Task: estimate the DFT-HSE06 result for a Si dangling bond (backed by three Si) with added NH2 near the interface of Si2N2O on Si(001) (1.0 Å into the Si from interface 2) (remark: one site in one model; the site was built around H, so may be tight; a lower structure may be missing; the passivant also bonds to other atoms; its depth differs with its charge; not checked against measurements).
Answer: ΔE_pass vs. N2 and H2 molecules, Fermi level at the Si midgap (exothermic < 0) -1.59 eV and passivation energy with NH3, releasing 1/2 H2 (negative if exothermic, Fermi level at Si midgap) -0.48 eV

Q: What does DFT-HSE06 give for an O vacancy with added NH near the interface of SiO2 on the polar faces of 4H-SiC (0.7 Å inside the amorphous SiO2 layer from interface 2, which it forms with the C face ((000-1)) of 4H-SiC) (remark: one site in one model; not checked against measurements)?
A: The passivation reaction energy (negative if exothermic) exchanging atoms with N2 molecules and H2 molecules (Fermi level at mid-gap of 4H-SiC) is -1.43 eV and the passivation reaction energy (negative if exothermic) from NH3, releasing H2 (Fermi level at mid-gap of 4H-SiC) is -0.32 eV.

Q: What does DFT-HSE06 give for the oxygen vacancy with added NH near the interface of amorphous SiO2 on β-Ga2O3(-201) (site 1.0 Å deep in the β-Ga2O3 layer from interface 1) (remark: one site in one model; not checked against measurements)?
A: The passivation reaction energy (negative if exothermic) exchanging atoms with N2 molecules and H2 molecules (Fermi level at mid-gap of β-Ga2O3) is -1.42 eV and the passivation reaction energy (negative if exothermic) from NH3, releasing H2 (Fermi level at mid-gap of β-Ga2O3) is -0.30 eV.